Computed values

Ti30WMo6N39 (P-31m) by DFT (PBEsol) => bulk modulus K 294 GPa